Simulation summary

TASK gives a vacant oxygen site near the boundary between amorphous Al₂O₃ and the (2̄01) face of β-phase Ga₂O₃ (1.1 Å into the amorphous Al2O3 from interface 1) (remark: one site in one model; a metastable level in HSE06; the same calculation in HSE06 missed its lab check) a (+1/0) CTL referenced to the VBM of β-Ga₂O₃ of 2.77 eV.